Calculated properties

Calculations on an O atom (bonded to 1 In, 1 Ga and 2 Zn; 3.34 Å from the defect) at interstitial H (charge +1; as a hydroxyl; nearest metals In at 2.6 Å, In at 2.6 Å, Ga at 2.8 Å, Zn at 3.1 Å and In at 3.1 Å) in amorphous InGaZnO4 of low density (5.53 g/cm³) with LAK on r2SCAN geometries (remark: such values missed their lab check; a learned potential made the glass; includes a lasting rearrangement of the glass) yield an electric quadrupole coupling constant C_Q of the O-17 nucleus of 1.36 MHz.